With DFT-r2SCAN, we obtain for TaW3Si8 (Pmmm) a formation energy of -0.3 eV per atom.

With DFT-PBEsol, we obtain for the titanium vanadium molybdenum carbide Ti2VMoC4 (R3m, #160) (remark: without LO-TO splitting) a highest zone-center phonon of 726 cm⁻¹.

With DFT-r2SCAN, we obtain for the barium copper phosphide BaCuP (P6_3/mmc, #194) a density of states within about 0.2 eV of the Fermi level of 0.109 states/eV per atom.

Calculations on Be2Hg2ZnS5 (I-4m2) (-2.4% uniaxial strain along [110]) with DFT-r2SCAN (remark: without LO-TO splitting) yield a highest zone-center phonon of 577 cm⁻¹.

Calculations on intermetallic MgZrZn2 (P4/mmm, #123) with DFT-HSE06 yield a volume of 18 Å³ per atom.

Calculations on the scandium zirconium selenide Sc2ZrSe4 (Cmmm, #65) with DFT-r2SCAN yield an electron-phonon coupling constant λ of 0.646 and an electrons' mean free path at 300 K of 2.869 nm.

Calculations on ordered In0.5Al1.5NAs (Cm, #8) with MACE-MPA-0 (machine-learned potential) yield a formation energy of -0.5 eV per atom.

Calculations on the zirconium platinum silicide Zr2PtSi2 (Immm, #71) with SevenNet-0 (machine-learned potential) yield a volume of 17 Å³ per atom.

Calculations on ordered Zn0.5Hg0.5Te (P3m1, #156) with r2SCAN+SOC yield a volume of 32 Å³ per atom.

Calculations on Co2Ni4In2BC (I4/mmm, #139) with optB88-vdW yield a magnetic moment of 0.1 μB per atom.

With AM05, we obtain for Ta (Im-3m, #229) (uniaxial strain ∥ [001]: +2%) a resistivity times mean free path, ρλ (in the basal plane) of 4.183 10⁻¹⁶ Ω m² and a resistivity times mean free path, ρλ (along c) of 4.457 10⁻¹⁶ Ω m².

With DFT (LDA), we obtain for intermetallic CaMgZn2Al (I-4m2, #119) (remark: without LO-TO splitting) a highest zone-center phonon of 304 cm⁻¹.

With DFT-r2SCAN, we obtain for Cu2Ga2Ge (P-3m1) a formation energy of 0.1 eV per atom.

Calculations on the hafnium vanadium iodide HfVI6 (C2/m, #12) ((0001)-plane biaxial strain: +1.5%) with GW (G0W0 from r2SCAN) yield a computed band gap of 2.1 eV.

Calculations on intermetallic Cu6MgAl (P-6m2, #187) with PET-OMAD-S (machine-learned potential) (remark: without LO-TO splitting) yield a highest zone-center phonon of 324 cm⁻¹.

Calculations on ordered GaP0.75As0.25 (P3m1, #156) ((11-20)-plane biaxial strain: +1%) with SCAN+rVV10 yield an energy relative to the unstrained cell of 2.826 meV/atom and a mean in-plane stress, positive in tension of 1.904 GPa.